Task: estimate the r2SCAN meta-GGA result for MgSb2O6 in P42/mnm.
Answer: Mg RMS displacement per axis at 0 K 0.048 angstrom, Sb RMS displacement per axis at 0 K 0.028 angstrom and O RMS displacement per axis at 0 K 0.052 angstrom

Task: estimate the r2SCAN meta-GGA result for Mn11Pd21 intermetallic in P4/mmm.
Answer: Mn RMS displacement per axis at 0 K 0.044 angstrom and Pd RMS displacement per axis at 0 K 0.036 angstrom

Q: What does r2SCAN meta-GGA give for CoCN2 in P6_3/mmc?
A: The Co RMS displacement per axis at 0 K is 0.042 angstrom, the C RMS displacement per axis at 0 K is 0.055 angstrom and the N RMS displacement per axis at 0 K is 0.060 angstrom.

Q: What does r2SCAN meta-GGA give for La3Ga5SiO14 in P3?
A: The La RMS displacement per axis at 0 K is 0.035 angstrom, the Ga RMS displacement per axis at 0 K is 0.039 angstrom, the Si RMS displacement per axis at 0 K is 0.042 angstrom and the O RMS displacement per axis at 0 K is 0.060 angstrom.

Task: estimate the r²SCAN+rVV10 result for RbTlSiS3 in C2/m.
Answer: Rb RMS displacement per axis at 0 K 0.057 angstrom, Tl RMS displacement per axis at 0 K 0.047 angstrom, Si RMS displacement per axis at 0 K 0.052 angstrom and S RMS displacement per axis at 0 K 0.063 angstrom

Q: What does r²SCAN+rVV10 give for Tl2Sc2TeS6 in C2/m?
A: The Tl RMS displacement per axis at 0 K is 0.047 angstrom, the Sc RMS displacement per axis at 0 K is 0.049 angstrom, the Te RMS displacement per axis at 0 K is 0.039 angstrom and the S RMS displacement per axis at 0 K is 0.054 angstrom.

Task: estimate the r²SCAN+rVV10 result for PbInBr3 in P21/m.
Answer: Pb RMS displacement per axis at 0 K 0.044 angstrom, In RMS displacement per axis at 0 K 0.060 angstrom and Br RMS displacement per axis at 0 K 0.059 angstrom

Task: estimate the r2SCAN meta-GGA result for the strontium platinum oxide SrPt2O6 in P-31m.
Answer: Sr RMS displacement per axis at 0 K 0.043 angstrom, Pt RMS displacement per axis at 0 K 0.028 angstrom and O RMS displacement per axis at 0 K 0.057 angstrom